Simulation summary

| Compound | Space group | Case | Functional | Remark | Result |
|---|---|---|---|---|---|
| In4Te2SeS | R3m | Sn substituting for In (site 1 of 4), 1 in 16 | PET-OMat-S+D3(BJ) (machine-learned potential) | - | ΔE_sub 0.43 eV |
| monoclinic AgF₄Rh | #14 | neutral antisite Ag on the Rh sublattice, supercell size: 24 atoms, reference: pure elements | r2SCAN | - | formation enthalpy 1.53 eV |
| tetragonal Au₆Si | #123 | Pt substituting for Au (site 2 of 3), 1 of 24 replaced | HISS | - | mean density of states in a window of roughly ±0.4 eV centred on E_F 0.271 states/eV per atom |
| rhombohedral F₂NiPt | #166 | - | mBEEF | - | magnetic moment per atom 0.50 μB per atom |
| NbW2Mo | Fm-3m | (110) surface, 11.2 Å film | HSEsol+SOC | doubtful: it includes the strain energy of another functional's geometry | E_surf 3.56 J m⁻² |
| YScPt4Al2 | P-6m2 | Ni substituting for Al, 1 in 8 | PBEsol | - | mean density of states in a window of roughly ±0.4 eV centred on E_F 0.518 states/eV per atom |
| orthorhombic sodium lanthanum titanate | #31 | neutral vacancy on the O sublattice (site 2 of 4), 40-atom simulation cell | r2SCAN | doubtful: the moment doesn't fit the electron count, so bands are partly filled on this k-mesh | net spin magnetic moment per cell 1.602 μ_B; max. atomic spin moment m_s 0.109 μ_B |
| tetragonal Ag₂RhZr(100) surface | #139 | 3.8 Å slab | r2SCAN | - | E_vac − E_F 4.01 eV |
| Ti4InGeC2 | P-6m2 | (11-20) surface, 7.7 Å film | HISS | - | computed bandgap 0.00 eV |
| α-NiMoO4 | C2/m | Si substituting for Ni (site 2 of 2), 1 in 4 | r2SCAN | doubtful | lattice parameter a 9.310 Å; cell parameter along the b axis 8.660 Å; c 7.680 Å; mean dopant-site bond length (CN = 6) 1.829 Å; relative change in volume per atom -3.491 % |
| orthorhombic Al₄Ni₃Ru | #65 | Ir substituting for Ru, 1 of 4 replaced | r2SCAN | - | mean density of states in a window of roughly ±0.4 eV centred on E_F 0.438 states/eV per atom |
| monoclinic Ag₆Co₃Cu₆Ru | #6 | - | PBEsol | - | magnetic moment per atom 0.33 μB per atom |